The (101) surface plane of tetragonal Sc2Pt2In intermetallic in P4/mbm (12.1 Å film) was studied in PET-OMat-S (machine-learned potential), where its surface energy σ equals 1.26 J/m2.

orthorhombic cadmium magnesium zinc telluride (Cd2MgZnTe4) in Amm2 was studied in PET-OMAD-S+D3(BJ) (machine-learned potential), where its volume equals 31.1 Å³/atom.

Within MACE-MPA-0 (machine-learned potential), neutral In on the Sb site (In(Sb)) (site 5 of 8) in triclinic indium gallium aluminum antimonide (InGa6AlSb8) in P1 (32-atom cell, from the pure elements) is found to have a defect formation energy of 0.95 eV.

The (0001) surface of Rh3Al4 in R-3m (6.7 Å film) was studied in HSE12+SOC, where its calculated Eg equals 0.00 eV.

Within AM05, the (010) surface plane of orthorhombic MgMnZn6 intermetallic in Amm2 (12.4 Å film) (remark: doubtful: it includes the strain energy of another functional's geometry) is found to have a surface energy σ of 1.59 J/m2.

Within r²SCAN, trigonal vanadium tungsten tantalum carbide (VWTaC3) in P3m1 is found to have a formation energy per atom of -0.36 eV per atom.

tetragonal SrPtGa3 intermetallic in I4mm was studied in SG4, where its DOS near EF (about ±0.4 eV) equals 0.428 states/eV per atom.

Within r²SCAN, KFeAgF6 in C2 is found to have a largest single-site spin moment (m_max) of 4.069 μ_B.

The (100) surface of NbPd2 in I4/mmm (8.4 Å film) was studied in HSE (remark: doubtful: it includes the strain energy of another functional's geometry), where its surface energy σ equals 2.46 J/m2.

Within N12, Ca substituting for Sr in Sr2Pd3GaGe4 in C222 (1 in 6) is found to have a DOS near EF (about ±0.4 eV) of 0.424 states/eV per atom.

Within HSE06+D3(BJ), neutral Te on the Se site (Te(Se)) (site 4 of 9) in trigonal HfPt4Se9Te in P3m1 (45-atom cell) is found to have a DOS near EF (about ±0.4 eV) of 0.118 states/eV per atom.

Within r²SCAN, a neutral Rb monovacancy (V(Rb)) in rhombohedral rubidium hydrosulfide in R3m (36-atom cell, from the pure elements) (remark: doubtful: it includes the strain energy of another functional's geometry) is found to have a defect formation energy of 4.01 eV.

The (11-20) surface plane of rhombohedral potassium sodium mercury bromide (KNaHg2Br6) in R-3 (10.7 Å film) was studied in PET-MAD-S 1.6 (machine-learned potential) (remark: doubtful: the cells may differ in a second way, such as a distortion that only some of them made, so their differences needn't come from the stated change), where its surface energy σ equals 0.10 J/m2.

Within HSE, Cl on the Br site (Cl(Br)) in orthorhombic EuBrI in Pnma (1 in 8) is found to have a calculated max. energy gap near EF of 2.916 eV, a calculated E_LUMO − E_HOMO of 2.916 eV, a total spin magnetic moment of the cell of 56 μ_B and a largest single-site spin moment (m_max) of 6.965 μ_B.

monoclinic copper aluminum nickel oxide (Cu4Al7NiO16) in P2/m (far pair) was studied in r²SCAN (remark: doubtful), where its shortest Ni–Ni distance equals 5.657 angstrom.

Within GGA-PBEsol, the (001) surface plane of orthorhombic Ir5Rh4 intermetallic in Immm (11.4 Å film) is found to have a surface energy σ of 3.22 J/m2.

The (0001) surface plane of hexagonal Pd3Ni intermetallic in P63/mmc (8.8 Å film) was studied in SCAN+rVV10 (remark: doubtful: the cells may be in different spin or electronic states, so their differences needn't come from the stated change), where its DOS near EF (about ±0.2 eV) equals 0.935 states/eV per atom and its spin polarization ratio near the Fermi energy equals -52.93 %.

Within PBEsol+DMFT, the (100) surface plane of tetragonal BaMn2PAs in I4mm (7.6 Å film) is found to have a long-time d-shell moment in the paramagnet (maximum over sites) of 3.103 μ_B and a largest unscreened (instantaneous) d-shell local moment of 3.333 μ_B.

Within r2SCAN+D3(BJ)-ATM, the (010) surface plane of double perovskite Ca2ScSbO6 (5.6 Å film) is found to have a surface energy σ of 1.60 J/m2.

Within SCAN+rVV10, a neutral Sn monovacancy (V(Sn)) in tetragonal Pt9InSn2 intermetallic in P4/mmm (24-atom cell) is found to have a DOS near EF (about ±0.4 eV) of 0.597 states/eV per atom.

CaLaInSn in F-43m was studied in r²SCAN, where its DOS near EF (about ±0.4 eV) equals 0.603 states/eV per atom.

Within r²SCAN, the (001) surface plane of tetragonal RbClF in I4/mmm (9.2 Å film) is found to have an electron affinity of 2.84 eV.

Within N12, a neutral In monovacancy (V(In)) (site 3 of 5) in orthorhombic ordered InP0.5As0.5 in Pmm2 (32-atom cell) is found to have a largest single-site spin moment (m_max) of 0.182 μ_B.

Within rSCAN, the (0001) surface plane of hcp hafnium in P63/mmc (7.5 Å film) is found to have a DOS near EF (about ±0.2 eV) of 1.719 states/eV per atom.

The (11-20) surface plane of rhombohedral gold indium tin antimonide (AuIn2Sn2Sb) in R-3m (10.7 Å film) was studied in TM (remark: doubtful), where its DOS near EF (about ±0.2 eV) equals 0.533 states/eV per atom.

Within MACE-MPA-0 (machine-learned potential), Zn3NiO4 in Cmmm (remark: not the ground state) is found to have a Debye temperature from elastic constants of 525.9 K.

Within r2SCAN+SOC, tetragonal Nb5W3 intermetallic in P4/mmm is found to have a volume of 17.1 Å³/atom.

Within PET-OMat-S (machine-learned potential), P on the As site (P(As)) in SC16 gallium arsenide (1 in 16) is found to have a substitution energy E_sub of -0.08 eV.

Within HSE, hexagonal copper germanide in P63/mmc is found to have a calculated Eg of 0.00 eV.

trigonal calcium magnesium oxide (Ca2MgO3) in P-3m1 was studied in LDA, where its calculated max. energy gap near EF equals 3.967 eV and its calculated E_LUMO − E_HOMO equals 3.967 eV.

Within r²SCAN, the (010) surface plane of monoclinic MgCdSeTe in Cc (17.6 Å film) is found to have an electron affinity of 3.76 eV.

Neutral Zn on the Sb site (Zn(Sb)) (8-fold site) in tetragonal strontium zinc antimonide (SrZnSb2) in I4/mmm (40-atom cell) was studied in HSE, where its calculated E_LUMO − E_HOMO equals 0.000 eV.